Simulation summary

thallium rhodium sulfide (TlRh₅S₈) [P1̄]; r²SCAN; crystallographic density Dx: 6.15 g/cm³; energy relative to the most stable decomposition products: 26 meV atom⁻¹; atomisation energy per atom: 4.36 eV/atom
Bi2S3 [Pnma], carriers: holes, per-atom: 0.1; r²SCAN; superconducting critical temperature Tc at a hole concentration of 0.1 per atom in r2SCAN: 3.9 K; Tc (anisotropic, r2SCAN, 0.1 holes/atom): 4.5 K; r2SCAN λep at a hole doping of 0.1 h⁺/atom: 0.72; Allen–Dynes log-average phonon frequency (0.1 holes/atom, r2SCAN): 10.1 meV
LiIn₃GaP₃TeS [P2]; HSE; computed electronic band gap: 1.85 eV
Ba8Sc3Sb5O24 [Pm-3m]; r²SCAN; bulk modulus B: 150 GPa
holmium vanadium boride (HoVB₄) [Cmmm]; r²SCAN; r2SCAN electron-phonon resistivity at 300 K in the lowest-resistivity direction: 23.23 μΩ cm; resistivity ratio of the least conductive to the most conductive direction at the r2SCAN level: 1.40; ρph(77 K) from Ziman's formula with r2SCAN: 2.03 μΩ cm; temperature coefficient of resistivity (TCR) due to electron-phonon scattering at 300 K: 0.484 % per K; τ_Drude (300 K, r2SCAN): 34.1 fs; plasma energy ħω_p (r2SCAN): 2.25 eV
Ag₄Cd₄Ga₃AlTe₆Se₆ [P1]; Meep, on r²SCAN with the gap of HSE06; WGP extinction ratio at 248 nm: 57.7 dB
indium aluminum oxide (InAlO₃) [P6₃/mmc]; HSE; computed electronic band gap: 4.06 eV
ScAlCO [P3̄m1]; r²SCAN+rVV10; crystallographic density Dx: 3.58 g/cm³; energy relative to the most stable decomposition products: 39 meV atom⁻¹; atomisation energy per atom: 6.55 eV/atom
vanadium molybdenum hydride (V₂Mo₂H) [P4̄m2]; r²SCAN; computed electronic band gap: 0.00 eV
C15 KBi₂ (1 1 1); r²SCAN; surface energy σ: 0.27 J/m^2
CaLa3Rh8 [R3m]; r²SCAN; intermediate-to-maximum principal plasma frequency ratio: 1; integrated solar absorptance A_sol of an optically flat surface: 37 %; visible light transmittance of a film 10 nm thick: 24 %; plasmonic quality factor −ε1/ε2 at 800 nm: 0.22; reflectivity at 800 nm: 68 %; reflectivity difference ΔR between polarisations at λ = 800 nm: 0 points
chalcopyrite ZnSiSb₂; HSE06, on the structure from r²SCANh; ε∞ (HSE06): 12.88